Calculated properties

[r2SCAN] Zn5Au7Ca (No. 44): DOS(E_F) (with SOC) = 0.29 per eV per atom
[r2SCAN] Al3Ta4Sc2C3 (No. 15): DOS(E_F) (with SOC) = 0.57 per eV per atom, cohesive energy with SOC = 6.64 eV atom⁻¹
[r2SCAN] ThCu5Sn (Pnma): DOS(E_F) (with SOC) = 0.29 per eV per atom
[r²SCAN+rVV10] Rh2La4I (No. 166): DOS(E_F) (with SOC) = 0.84 per eV per atom
[r2SCAN] Ga4Np (No. 74): DOS(E_F) (with SOC) = 0.29 per eV per atom
[r2SCAN] Pt6CuZn10 (P-31m): DOS(E_F) (with SOC) = 0.29 per eV per atom, cohesive energy with SOC = 3.31 eV atom⁻¹
[r²SCAN+rVV10] La3OsCl3 (P21/m): DOS(E_F) (with SOC) = 0.12 per eV per atom, cohesive energy with SOC = 5.26 eV atom⁻¹
[r²SCAN+rVV10] BiBa6Se2I3 (No. 12): DOS(E_F) (with SOC) = 0.37 per eV per atom
[r2SCAN] Fe4Ni15Sn (P4/mmm): DOS(E_F) (with SOC) = 0.58 per eV per atom
[r2SCAN] CaAu2Al3 (C2/m): DOS(E_F) (with SOC) = 0.34 per eV per atom
[r2SCAN] SnZrHfC (No. 186): DOS(E_F) (with SOC) = 0.40 per eV per atom
[r2SCAN] ordered Hf0.5Ti1.5Ru (No. 123): DOS(E_F) (with SOC) = 0.67 per eV per atom, cohesive energy with SOC = 5.89 eV atom⁻¹
[r2SCAN] Sn3Ni4MgSr2 (No. 115): DOS(E_F) (with SOC) = 0.65 per eV per atom
[r2SCAN] ScZrPt6 (P4/mmm): DOS(E_F) (with SOC) = 0.45 per eV per atom, cohesive energy with SOC = 6.16 eV atom⁻¹
[r2SCAN] SnAl2Pt7 (No. 139): DOS(E_F) (with SOC) = 0.35 per eV per atom
[r2SCAN] IrSrAs (No. 109): DOS(E_F) (with SOC) = 0.42 per eV per atom
[r2SCAN] IrRuNb6 (No. 200): DOS(E_F) (with SOC) = 0.52 per eV per atom, cohesive energy with SOC = 6.70 eV atom⁻¹
[r2SCAN] InAu2 (No. 36): DOS(E_F) (with SOC) = 0.27 per eV per atom
[r2SCAN] Rh3CoHf4 (No. 139): DOS(E_F) (with SOC) = 0.73 per eV per atom, cohesive energy with SOC = 6.33 eV atom⁻¹
[r2SCAN] Pt4Pd5Rh (No. 12): DOS(E_F) (with SOC) = 1.37 per eV per atom
[r2SCAN] Ta2FeRh9 (P4/mmm): DOS(E_F) (with SOC) = 0.61 per eV per atom, cohesive energy with SOC = 6.04 eV atom⁻¹
[r²SCAN+rVV10] Au2AcBr8 (No. 97): DOS(E_F) (with SOC) = 0.39 per eV per atom
[r2SCAN] Ga3OsSc4 (No. 123): DOS(E_F) (with SOC) = 0.34 per eV per atom
[r2SCAN] GaAuCaSr (No. 38): DOS(E_F) (with SOC) = 0.71 per eV per atom
[r2SCAN] Pt6WMg (No. 225): DOS(E_F) (with SOC) = 0.64 per eV per atom, cohesive energy with SOC = 5.47 eV atom⁻¹
[r2SCAN] V3Ni4Pt (I4/mmm): DOS(E_F) (with SOC) = 0.90 per eV per atom, cohesive energy with SOC = 4.91 eV atom⁻¹
[r2SCAN] ZnHf2N (No. 63): DOS(E_F) (with SOC) = 0.40 per eV per atom, cohesive energy with SOC = 5.67 eV atom⁻¹
[r2SCAN] Rh3PtGa2 (P2/m): DOS(E_F) (with SOC) = 0.67 per eV per atom
[r²SCAN+rVV10] CuNiTe2 (P-4m2): DOS(E_F) (with SOC) = 0.73 per eV per atom
[r2SCAN] Ir6Zn5Si (Immm): DOS(E_F) (with SOC) = 0.35 per eV per atom, cohesive energy with SOC = 4.52 eV atom⁻¹
[r2SCAN] Ir2FeMn (No. 123): DOS(E_F) (with SOC) = 0.44 per eV per atom, cohesive energy with SOC = 5.45 eV atom⁻¹
[r2SCAN] LaOs4As12 (Im-3): DOS(E_F) (with SOC) = 0.53 per eV per atom